First-principles data

crystal; space group; theory; calculated electronic band gap [eV]
hexagonal ordered Rb0.5Na0.5LuO2; No. 187; r²SCAN; 4.09
tetragonal SnCd14Te16; No. 121; HSE; 1.01